Calculated properties

Within HSE06 + spin-orbit coupling, Te₂Se (R3m) is found to have an intrinsic conductivity per unit relaxation time (σ/τ) at T = 300 K of 0.00071 ×10¹⁸ per Ω m s, an intrinsic conductivity per unit relaxation time (σ/τ) at T = 600 K of 0.13 ×10¹⁸ per Ω m s and an intrinsic conductivity per unit relaxation time (σ/τ) at T = 900 K of 0.99 ×10¹⁸ per Ω m s.
Within DFT (r2SCAN), Cu2P7 (C2/m) is found to have a mean force-constant self-term for Cu of 96 N/m and a mean force-constant self-term for P of 214 N/m.